ordered SnW0.5Mo0.5S4 in No. 25 ((100) biaxial strain, ε∥ = -4.5%, ε⊥ = 0) was studied in rVV10, where its mean nearest-neighbour (NN) spacing equals 2.459 Å, its minimum first-shell coordination distance d_min of Sn equals 2.646 Å and its distance from Sn to its farthest first-shell neighbor equals 2.712 Å.